DFT results

With vdW-DF-cx, we obtain for monoclinic HfO2 in P21/c (+3% biaxial strain in the (001) plane) (remark: doubtful) an orientationally averaged effective hole mass (harmonic average) of 2.422 m0.
Calculations on Al2LuO6Y in P-3m1 (+1.6% biaxial strain in the (10-10) plane, other dimensions held) with HSE06@PBE yield a computed energy band gap of 5.1 eV.
With RPBE, we obtain for B2Co3Pd in Fmm2 (+3% uniaxial strain along [001]) a N(E) within ~0.2 eV of EF of 1.177 states/eV per atom, a spin polarisation in the vicinity of the Fermi level of -58.63 % and a largest local spin magnetic moment μ_spin of 1.130 Bohr magnetons.
Calculations on Ge2N4Si in Pm with HSE06@PBE yield a computed energy band gap of 4.2 eV.
With GGA-PBEsol, we obtain for antiperovskite InNTi3 (+0.75% uniaxial strain along [110]) a strain-induced change in total energy of -0.111 meV atom⁻¹ and a stress along the uniaxial loading direction (positive for tension) of 0.367 GPa.
Calculations on Br3ClLi4 in Pm-3m (+1.12% shear strain between [001] and [110]) with GGA-PBE yield a mean nearest-neighbor separation of 2.715 angstrom, a shortest Li–X distance (X in the first shell) of 2.715 angstrom and a maximum first-shell bond length around lithium of 2.716 angstrom.
With PBE+D3(BJ), we obtain for HfPtS4 in P2/m (-4.5% uniaxial strain along [001], other dimensions held) an orientationally averaged effective hole mass (harmonic average) of 0.500 m0, a strain-induced change in total energy of 14.51 meV atom⁻¹ and a stress along the uniaxial loading direction (positive for tension) of -5.326 GPa.
Calculations on BaEuO6Ti2 in I-42m with DFT-LDA yield a total magnetic moment per atom of 0.7 μB/atom.
Calculations on α-N4Si3 with GGA-PBEsol yield an electron effective mass m* of 0.69 m0. In experiments on N4Si3 (amorphous), the electron mass is 0.5 m_e (film, approximate value).
With GGA-PBE, we obtain for a freestanding sheet of BiS3Sb (-1.6% biaxial strain in its plane) a mean nearest-neighbor separation of 2.741 angstrom, a thickness d from the bottommost to the topmost atom of 6.691 angstrom, a shortest Bi–X distance (X in the first shell) of 2.724 angstrom and a maximum first-shell bond length around bismuth of 2.978 angstrom.
Calculations on TiB in Pnma (+0.5% biaxial strain in the (001) plane) with PET-OMat-S (machine-learned potential) yield a strain-induced change in total energy of 0.774 meV atom⁻¹ and an average in-plane stress (tensile positive) of 2.296 GPa.
With GGA-PBEsol, we obtain for AlGa5Sb6 in P31m an average volume per atom of 29 A^3/atom.
With DFT-LDA, we obtain for BrFLi in I4/mmm an average volume per atom of 16 A^3/atom.
With GGA-PBEsol, we obtain for C2PdRb2 in P-3m1 (on the lattice of K2PdC2) a lowest optical phonon frequency at Γ (imaginary shown as negative) of 45.64 cm^-1, a mean high-frequency relative permittivity of 5.387 and a long-wavelength refractive index n∞ averaged over polarisation directions of 2.321.
With r2SCAN meta-GGA, we obtain for SSeSn2 in P4/mmm a K0 of 55 GPa.
With GGA-PBE, we obtain for GaIn5P2Sb4 in Cm (+1% biaxial strain in the (001) plane) a lattice constant a of 23.55 angstrom, a b of 4.529 angstrom, a c of 7.732 angstrom, a ρ_calc of 5.102 g cm⁻³, a mean nearest-neighbor separation of 2.670 angstrom and a shortest In–X distance (X in the first shell) of 2.582 angstrom.
Calculations on CoNiSn2 in P4/mmm with GGA-PBE yield an unscreened plasma frequency along c of 4.653 eV, a (ρλ)_avg over directions of 11.59 10⁻¹⁶ Ω m², a (ρλ)_ab of 12.39 10⁻¹⁶ Ω m² and a (ρλ)_c of 10.25 10⁻¹⁶ Ω m².
Calculations on C3Si2 in I-4m2 (+2.4% uniaxial strain along [001]) with GGA-PBEsol yield an electron effective mass m* of 0.37 m0.
Calculations on C2HfZr in P4/mmm (-4.5% uniaxial strain along [100]) with DFT-LDA yield a c of 4.639 angstrom, a ρ_calc of 10.19 g cm⁻³, a mean nearest-neighbor separation of 2.273 angstrom, a shortest Hf–X distance (X in the first shell) of 2.273 angstrom, a maximum first-shell bond length around hafnium of 2.320 angstrom and an average lateral strain of 1.036 %.
With PET-OMAD-S (machine-learned potential), we obtain for CoSnTi in P63/mmc (+1.5% biaxial strain in the (10-10) plane, other dimensions held) a strain-induced change in total energy of 6.287 meV atom⁻¹ and an average in-plane stress (tensile positive) of 4.212 GPa.
Calculations on CdMgSSe in P3m1 with GGA-PBEsol yield a static k value of 8.
With SevenNet-0 (machine-learned potential), we obtain for IrNi3Si4 in Pm a GH of 42.50 GPa, a modulus of elasticity (Hill average) of 118.0 GPa, a VRH Poisson's ratio of 0.388, a longitudinal wave velocity of the polycrystalline aggregate of 5.448 km/s, a transverse wave speed cT in a polycrystalline solid of 2.332 km/s and an elastic Debye temperature θD of 335.7 K.
Calculations on Al3B5N8 in P3m1 with r2SCAN+D3(BJ)-ATM yield a N(E) within ~0.4 eV of EF of 0.155 states/eV per atom.
Calculations on Cr3N4Zr in Cmmm (at 9 GPa) with r2SCAN meta-GGA yield a total magnetic moment per atom of 1.1 μB/atom.